| compound | space group | system | method | remark | softest optical mode frequency at q = 0 (negative if unstable) [1/cm] |
|---|---|---|---|---|---|
| La$_4$TiZrO$_{10}$ | #38 | - | MACE-MPA-0 (machine-learned potential) | - | -259.0 |
| Zr$_2$Hf$_2$C$_3$N | #166 | - | SevenNet-l3i5 (machine-learned potential) | - | 81.66 |
| Pt7LiCu4 | Pmm2 | - | SevenNet-0 (machine-learned potential) | - | 40.97 |
| CsRbBrI | #123 | - | optB88-vdW | - | 32.01 |
| Ti$_2$PtNiCu$_2$Al$_2$ | #115 | - | HSE06 | - | 80.52 |
| Mo2Co3Al | P4/mmm | - | PET-OMat-S (machine-learned potential) | - | 114.5 |
| ZrTaW | #74 | - | PET-OMAD-S (machine-learned potential) | - | 95.71 |
| Pd$_3$Zn$_2$In | #123 | - | PET-MAD-S 1.6 (machine-learned potential) | - | 74.71 |
| MnRhNiAl | Pmmm | - | SevenNet-0 (machine-learned potential) | doubtful: it relaxed to a cell whose proportions differ from the given one's by over 8% | 108.2 |
| MgZnS$_2$ | #115 | +0.75% (001) biaxial strain | SevenNet-l3i5 (machine-learned potential) | - | 102.8 |
| AgSbS2 | P4mm | - | PBEsol+D3(BJ) | - | 33.18 |
| CO2-III | Cmce | - | rVV10 | - | 56.43 |
| Au$_2$CdGeS$_4$ | #121 | - | PET-MAD-S 1.6 (machine-learned potential) | - | -47.28 |
| NaLiTa2S4 | P-3m1 | - | rVV10 | - | 43.68 |
| Zr$_3$Fe$_2$Au | #123 | - | PBEsol | - | 46.60 |
| MgIn$_2$SiSn$_2$ | #72 | - | PET-OMat-S (machine-learned potential) | doubtful: it relaxed to a cell whose proportions differ from the given one's by over 8% | -32.23 |